gas-phase reaction Hf(CH3)2Cp2 + HOSiH2OSiH2OH → Hf(OSiH2OSiH2OH)(CH3)Cp2 + CH4, path: proton relay through the neighboring OH; second reactant: a molecular model of a pair of neighbouring silanols; surface modeled: silica; PW6B95-D3(BJ)//ωB97X-D3(BJ) (remark: not checked against measurements; the direct proton transfer may be lower); enthalpic barrier at 298 K from infinitely separated reactants along the singlet reaction path -0.7 kJ/mol
the gas-phase ligand exchange Si(CH3)3(N(CH3)2) + SiH2Cl2 → SiCl(CH3)3 + SiH2ClN(CH3)2; PW6B95-D3(BJ)//ωB97X-D3(BJ) (remark: not checked against measurements); enthalpic barrier at 298 K from infinitely separated reactants along the singlet reaction path 70.1 kJ/mol
the gas-phase reaction Ga(OtBu) → Ga(OH) + Me2C=CH2; ωB97M-V//PBE0-D3(BJ) (remark: not checked against measurements); one-step activation enthalpy at 298 K 256.1 kJ/mol; activation Gibbs energy ΔG‡ at 298 K and 1 bar for a single step 255 kJ/mol; activation Gibbs energy ΔG‡ at 500 K and 1 bar for a single step 255 kJ/mol; activation Gibbs energy ΔG‡ at 700 K and 1 bar for a single step 254 kJ/mol
the gas-phase reaction TeF2 + H2O → TeF(OH) + HF; ωB97M-V//PBE0-D3(BJ) (remark: not checked against measurements; the barrier from the reactants' complex may be much higher); HTS − ΣH(separated reactants) at 298 K, one step 17.7 kJ/mol; ΔG‡ (298 K, 1 bar), one step, relative to separated reactants 62 kJ/mol; ΔG‡ (500 K, 1 bar), one step, relative to separated reactants 93 kJ/mol; ΔG‡ (700 K, 1 bar), one step, relative to separated reactants 123 kJ/mol